First-principles data

Formula & Symmetry & Theory & Mean Bader charge (Zr) [e] & Mean Bader charge (Co) [e] & Mean Bader charge (Ag) [e] \\
\hline
Zr$_{4}$CoAg & No. 123 & r²SCAN & 0.63 & -1.38 & -1.13 \\